When an O atom (bonded to 3 In and 1 Zn; 3.27 Å from the defect) at interstitial H (charge +1; as a hydroxyl; nearest metals In at 2.6 Å, Ga at 2.6 Å, In at 2.7 Å, In at 3.1 Å and In at 3.2 Å) in amorphous In-Ga-Zn oxide (In:Ga:Zn = 2:1:3) is calculated with DFT-r2SCAN (remark: not checked against measurements; a learned potential made the glass; includes a lasting rearrangement of the glass; without the cell's charged background, about 0.2 eV higher per unit of positive charge; with the core hole its sign may differ), the ΔE_B(O 1s, initial state) with respect to the pristine-film O average is -0.09 eV and the O 1s binding energy shift in the initial-state approximation, relative to the same atom without the defect is 0.23 eV.

We ran LAK on r2SCAN geometries on Zn2SnO4 (P4122) with W on 25% of the Sn sites (3.1×10²¹ cm⁻³) (periodic array of neutral dopants, at the undoped r2SCAN lattice, no spin-orbit coupling) (remark: not checked against measurements; dopant states pin the Fermi level, so the carrier count is an estimate) and found that its electron Fermi energy referenced to the conduction band edge is 0.194 eV.

When the gas-phase dissociative electron attachment e⁻ + LaCl2(OSiMe3) → LaCl(OSiMe3) + Cl⁻ is calculated with r2SCAN-D4//ωB97X-D3(BJ) (remark: not checked against measurements), the thermochemical threshold at 0 K is 1.66 eV.

We ran DFT-HSE06 on near-interface oxygen vacancy in a-La2O3/a-HfO2 (5.2 Å into the amorphous HfO2 from interface 2, at a site bonded to 3 Hf) (remark: one site in one model; this method missed its lab check) and found that its isotropic part of the 177Hf hyperfine tensor at the atom with the largest spin, charge state -1 is 130.6 MHz.